{"formula": "gamma-WO3", "case": "under an applied pressure of 4 GPa", "expt.": "WO3 (monoclinic, P21/c) at ambient pressure: band gap = 2.8 eV", "xc": "HSE06@PBE", "calculated energy gap [eV]": 3.1}
{"formula": "GeSi3", "sg": "P3m1", "case": "-0.8% uniaxial strain along [0001]", "xc": "PBE0@PBE", "calculated energy gap [eV]": 1.5}
{"formula": "HfZr3S2Se6", "sg": "Pm", "xc": "GFN1-xTB (tight binding)", "remark": "doubtful: it relaxed to a cell whose proportions differ from the given one's by over 8%", "calculated energy gap [eV]": 0.1}
{"formula": "ordered Sn0.5Ge0.5C7", "sg": "P-42m, tetragonal", "xc": "HSE06@PBE", "calculated energy gap [eV]": 2.8}
{"formula": "ZrSe2", "case": "isolated sheet", "xc": "DFT-PBEsol", "calculated energy gap [eV]": 0.3}
{"formula": "ordered Mn2In0.5Al0.5B2", "sg": "Cmmm, orthorhombic", "xc": "DFT-PBEsol", "remark": "doubtful: it relaxed to a cell whose proportions differ from the given one's by over 8%", "calculated energy gap [eV]": 0.0}
{"formula": "Sr2TiNbSe6", "sg": "P4/mmm", "xc": "LDA (VWN)", "calculated energy gap [eV]": 0.0}
{"formula": "Fe3Co2Pt", "sg": "P4/mmm", "xc": "WC", "calculated energy gap [eV]": 0.0}